In2PbF4, neutral Pb vacancy in a sheet, 28-atom cell, from the pure elements by r²SCAN+rVV10 (remark: doubtful) → formation energy 2.99 eV
Zr2Ru3In (space group P4/mmm), neutral In-on-Ru antisite (next to 4 In, 6 Ru and 4 Zr), 24-atom cell, from the pure elements by optB88-vdW (remark: doubtful: it includes the strain energy of another functional's geometry) → formation energy 1.94 eV
trigonal Zn3Se2Te (space group P3m1, no. 156), H_i⁰, 48-atom supercell, elemental reference states by PBEsol (remark: doubtful) → formation energy 1.64 eV
MgZnSn3O8 (space group Cm), neutral Zn-on-Sn antisite (site 2 of 2), 26-atom cell, from the pure elements by r²SCAN+D3(BJ) → formation energy 4.65 eV
Sr2Ag4Zn3In (space group P-4m2), neutral Zn-on-Ag antisite (site 2 of 3), 30-atom cell, from the pure elements by rev-vdW-DF2 (remark: doubtful: it includes the strain energy of another functional's geometry) → formation energy -0.01 eV
monoclinic GaInScN3 (space group C2, no. 5), V_Ga⁰ (site 1 of 2), 36-atom supercell, elemental reference states by PBEsol → formation energy 4.91 eV
triclinic ZnHgTe2 (space group P1, no. 1), V_Te⁰ (site 1 of 6), 24-atom supercell, elemental reference states by MACE-MPA-0 (machine-learned potential) → formation energy 1.47 eV
Mg2Pt9Sb (space group P4/mmm), neutral Mg vacancy, 24-atom cell, from the pure elements by r2SCAN → formation energy 3.40 eV
tetragonal Bi2PrO4I (space group P4/mmm, no. 123), V_O⁰, 32-atom supercell, elemental reference states by PBEsol → formation energy 3.85 eV
cubic AgLuCs2Br6 (space group Fm-3m, no. 225), O_i⁰, 30-atom supercell, elemental reference states by optB88-vdW (remark: doubtful: it includes the strain energy of another functional's geometry) → formation energy 0.03 eV
orthorhombic Pd3Na2O4 (space group Immm, no. 71), V_Na⁰, 36-atom supercell, elemental reference states by HSE06 (remark: doubtful: it includes the strain energy of another functional's geometry) → formation energy 2.85 eV
cubic Ni3Mo (space group Pm-3n, no. 223), V_Ni⁰, 32-atom host supercell, Ni-rich regime by PET-OMat-S (machine-learned potential) → formation energy 1.56 eV